Calculated properties

With HSEsol, we obtain for tetragonal PdNi2Ga (P4/mmm) (-1.6% biaxial strain in the (110) plane) a calculated band-gap energy of 0.0 eV. Calculations on SrAg6F8 (R-3) (-1.5% uniaxial strain along [1-100]) with RS-DDH yield a calculated band-gap energy of 3.3 eV. Calculations on Hf4RhIn (P4/mmm) (+2.4% biaxial strain in the (001) plane, other dimensions held) with r2SCAN meta-GGA yield a calculated band-gap energy of 0.0 eV. With HLE17, we obtain for orthorhombic C3Ge2Si (Imm2) a calculated band-gap energy of 1.2 eV. With HSE06 hybrid DFT, we obtain for D022 VNi3 (I4/mmm) (+0.8% uniaxial strain along [001]) a calculated band-gap energy of 0.0 eV. Calculations on YAgSeS (P3m1) (3 + 3 superlattice) with HSE06 hybrid DFT yield a calculated band-gap energy of 2.7 eV. Calculations on NbGe (P63/mmc) (on the lattice of HfGe) with HSE06 hybrid DFT yield a calculated band-gap energy of 0.0 eV. With TM, we obtain for Lu6Al2O (Fm-3m) a calculated band-gap energy of 0.0 eV.